Simulation summary

With PET-MAD-S 1.6 (machine-learned potential), we obtain for Sn on the Mg site (Sn_Mg) in MgLa2CBi in P4/mmm (1 in 6) a substitution energy of 0.61 eV. Calculations on a (001) slab of La5Ir2 in C2/c (10.9 Å film) with optB88-vdW (remark: doubtful: it includes the strain energy of another functional's geometry) yield a surface energy of 1.23 J/m2.